Computed values

PtTe2 (space group P-3m1), neutral Pt vacancy, 27-atom cell by GGA-PBE -> density of states within about 0.4 eV of the Fermi level 0.429 states/eV per atom
cubic EuS (europium(II) sulfide) (space group Fm-3m), (110) facet, d_slab = 12.1 Å by GGA-PBEsol -> mean distance to the nearest neighbour 2.806 Å, distance between the film's outermost nuclei 10.10 Å, shortest distance between two atoms 2.768 Å
monoclinic titanium monoxide, (100) facet, d_slab = 12.3 Å by WC -> density of states within about 0.2 eV of the Fermi level 0.603 states/eV per atom
monoclinic AgAlSb4O12 (space group P2/m), neutral vacant antimony site (site 1 of 2), 36 atoms per supercell by GGA-PBE (remark: doubtful) -> density of states within about 0.4 eV of the Fermi level 0.412 states/eV per atom
chalcopyrite cadmium germanium arsenide (space group I-42d), (110) facet, d_slab = 8.4 Å by GGA-PBEsol -> ionization energy 5.0 eV
NaLaO2 (sodium lanthanum oxide), (110) surface slab, ca. 8 Å thick by GGA-PBE -> lattice constant a 6.812 Å, lattice constant b 11.53 Å, mean distance to the nearest neighbour 2.298 Å, height between the outermost atoms 6.579 Å
m-hafnia, (001) facet, d_slab = 5.3 Å by r²SCAN (remark: doubtful: it includes the strain energy of another functional's geometry) -> surface energy 1.5 J/m²
famatinite-type Cu3AsSe4, magnesium atom occupying a copper lattice site (site 1 of 2), substitution level 1/12 by PW91 -> density of states within about 0.4 eV of the Fermi level 0.388 states/eV per atom